Q: What does r2SCAN meta-GGA give for a Zn atom (bonded to 5 O; 3.94 Å from the defect) at an O vacancy (charge 0; the missing O was bonded to 2 Ga and 1 Zn; nearest metals Zn at 1.6 Å, Ga at 1.6 Å, Ga at 2.7 Å, Zn at 3.7 Å and Ga at 3.7 Å) in amorphous Ga-Zn oxide (Ga:Zn = 1:1) (remark: not checked against measurements; a learned potential made the glass; with the core hole its sign may differ)?
A: The initial-state Zn 1s core-level binding energy shift relative to the Zn average in the defect-free film is -0.18 eV and the Zn 1s BE shift (initial state only, same atom, defective minus pristine) is 0.01 eV.

Q: What does r2SCAN meta-GGA give for a Zn atom (bonded to 4 O; 3.28 Å from the defect) at an O vacancy holding two H (charge 0; as two H on metals; the missing O was bonded to 1 In and 3 Zn; nearest metals Zn at 2.0 Å, Zn at 2.1 Å, In at 2.4 Å, Zn at 2.6 Å and Zn at 2.6 Å) in amorphous InZnO_x (In/Zn = 1/5) (remark: not checked against measurements; a learned potential made the glass; with the core hole its sign may differ)?
A: The initial-state Zn 1s core-level binding energy shift relative to the Zn average in the defect-free film is -0.23 eV and the Zn 1s BE shift (initial state only, same atom, defective minus pristine) is -0.14 eV.